DFT results

When Mg4ZrN4 in P-1 is calculated with r2SCAN, the rms displacement u_rms of N along [100] at T = 298 K is 0.083 Å, the square root of the b-axis mean-square displacement of N at 298 K is 0.082 Å and the root mean square atomic displacement (N, ∥ c, 298 K) is 0.074 Å.